First-principles data

crystal & symmetry & case & functional & E$_{surf}$ [J/m^2] \\
\hline
NbW2Si6 & Fmmm & (001) surface, 6.8 Å film & PBEsol & 2.5 \\
Li2GeO3 & Cmc21 & (110) surface, 4.8 Å film & SevenNet-l3i5 (machine-learned potential) & 0.9 \\